First-principles data

Task: estimate the ωB97M-V//PBE0-D3(BJ) result for the gas-phase reaction Zn(allyl)2 → Zn(allyl) + allyl (remark: not checked against measurements).
Answer: ΔH_diss(298 K) of the bond 230.5 kJ/mol, reaction Gibbs free energy at 298 K and 1 bar 178 kJ/mol, reaction Gibbs free energy at 500 K and 1 bar 140 kJ/mol and reaction Gibbs free energy at 700 K and 1 bar 102 kJ/mol

Task: estimate the CCSD(T)//PBE0-D3(BJ) result for the gas-phase reaction PH2(OMe) → PH2 + OMe (remark: not checked against measurements).
Answer: ΔH_diss(298 K) of the bond 331.5 kJ/mol

Task: estimate the ωB97M-V//PBE0-D3(BJ) result for the gas-phase reaction AlCl3(thf) → AlCl3 + THF (thf: tetrahydrofuran) (remark: this method missed its lab check).
Answer: ΔH_diss(298 K) of the bond 155.3 kJ/mol, reaction Gibbs free energy at 298 K and 1 bar 107 kJ/mol, reaction Gibbs free energy at 500 K and 1 bar 73 kJ/mol and reaction Gibbs free energy at 700 K and 1 bar 39 kJ/mol

Task: estimate the r²SCAN-D4//PBE0-D3(BJ) result for the gas-phase reaction CuCl(CO) → CuCl + CO (remark: this method missed its lab check).
Answer: ΔH_diss(298 K) of the bond 220.1 kJ/mol

Task: estimate the PBE0-D3(BJ) result for the gas-phase reaction NbMe5 → NbMe4 + Me (remark: not checked against measurements).
Answer: ΔH_diss(298 K) of the bond 186.3 kJ/mol and reaction entropy at a temperature of 298 K and a pressure of 1 bar 170 J/(mol K)

Task: estimate the r²SCAN-D4//PBE0-D3(BJ) result for the gas-phase reaction TaCl(OH)4 → Ta(OH)4 + Cl.
Answer: ΔH_diss(298 K) of the bond 444.0 kJ/mol

Task: estimate the ωB97M(2)//PBE0-D3(BJ) result for the gas-phase reaction ZrEt(NMe2)3 → Zr(NMe2)3 + Et (remark: not checked against measurements).
Answer: ΔH_diss(298 K) of the bond 286.6 kJ/mol

Task: estimate the ωB97M(2)//PBE0-D3(BJ) result for the gas-phase reaction SbCl2(NHMe) → SbCl2 + NHMe (remark: not checked against measurements).
Answer: ΔH_diss(298 K) of the bond 267.3 kJ/mol